- Ta2TiC3 (space group P-3m1, #164), neutral vacancy on the Ta sublattice, supercell of 24 atoms: PBE near-Fermi-level density of states (DOS, window half-width ≈ 0.4 eV) 0.264 states/eV per atom
- ScSn3 (space group P63/mmc, #194), Lu incorporated on the Sc sublattice, 25% Lu doping: WC near-Fermi-level density of states (DOS, window half-width ≈ 0.4 eV) 0.559 states/eV per atom
- TiTaC2 (space group R-3m, #166), S incorporated on the C sublattice, 12.5% S doping: r2SCAN near-Fermi-level density of states (DOS, window half-width ≈ 0.4 eV) 0.277 states/eV per atom
- eta2-AlCu (space group C2/m), Au substituting for Cu (site 3 of 3), 1 in 15: r2SCAN near-Fermi-level density of states (DOS, window half-width ≈ 0.4 eV) 0.179 states/eV per atom
- pyrite-type OsS2: PBEsol near-Fermi-level density of states (DOS, window half-width ≈ 0.4 eV) 0.395 states/eV per atom
- TiWN (space group P3m1, #156), Mn incorporated on the W sublattice, 1 of 9 replaced: PBEsol near-Fermi-level density of states (DOS, window half-width ≈ 0.4 eV) 0.467 states/eV per atom, spin polarization ratio near the Fermi energy 3.05 %, cell spin magnetic moment 1.607 μB, maximum local spin moment 1.708 μB
- Ta2NbSi6 (space group C222, #21), Al incorporated on the Si sublattice (next to 3 Nb, 9 Si and 2 Ta), 16.7% Al doping: r2SCAN near-Fermi-level density of states (DOS, window half-width ≈ 0.4 eV) 0.243 states/eV per atom
- NbMo2Al (space group Ama2, #40): PBEsol (remark: doubtful) near-Fermi-level density of states (DOS, window half-width ≈ 0.4 eV) 0.630 states/eV per atom
- ordered Zr0.5Ti0.5N (space group Amm2, #38): r2SCAN near-Fermi-level density of states (DOS, window half-width ≈ 0.4 eV) 0.395 states/eV per atom
- Ge (space group P63/mmc, #194), Mg at a substitutional site (site 1 of 2), 1 of 36 replaced: LDA near-Fermi-level density of states (DOS, window half-width ≈ 0.4 eV) 0.433 states/eV per atom
- Ti7C3N4 (space group R3m, #160), Zr incorporated on the Ti sublattice (site 6 of 7), 14.3% Zr doping: vdW-DF-cx near-Fermi-level density of states (DOS, window half-width ≈ 0.4 eV) 0.317 states/eV per atom
- W2CSi (space group P-6m2, #187): PBEsol near-Fermi-level density of states (DOS, window half-width ≈ 0.4 eV) 0.385 states/eV per atom